Computed values

Q: What does r2SCAN give for the triclinic Sn3Zn4CdHg3PbO16(1-10) surface (#1)?
A: The surface energy is 0.95 J/m2.